Computed values

GaN, gallium-site phosphorus (PGa), +2 charge state, C_3v configuration / r²SCAN / mean distance from P to 4 N neighbours (for the defect's P): 1.696 Å / net spin moment: 0 μB